OH-terminated amorphous InGaZnO₄ (6.9 OH/nm²), reaction O-H* + Si2Cl6 → O-Si(SiCl3)Cl2* + HCl (first ligand exchange; SiCl3 = trichlorosilyl), 1.16 nm² cell; HSE06-D3(BJ)//r²SCAN+rVV10 (remark: r2SCAN+rVV10 missed its lab check on barriers; a barrierless path may exist; a more strongly bound state lies off this path; one patch of a glass that a learned potential made); activation barrier from the adsorbed state: 0.37 eV; energetic span of the reaction path, desorption included (largest rise from any state to a later one): 0.46 eV